Q: What does a mean-field microkinetic model on r2SCAN+rVV10//rev-vdW-DF2 (worse than guessing on published processes) give for thermal ALD of Ni on an Ni(111) substrate with sequential NiCp2, NH₃ and H₂ exposures in that order (doses: 10 Pa for 2 s then 100 Pa for 10 s then 100 Pa for 10 s, with 5 s purges) (remark: this model missed its lab check; the model has no sink for the precursor's carbon, so any that stays limits growth; self-limited growth)?
A: The net Ni growth per cycle (100 °C) is 0.55 atoms/nm², the net Ni growth per cycle (300 °C) is 1.7 atoms/nm² and the net Ni growth per cycle (400 °C) is 1.7 atoms/nm².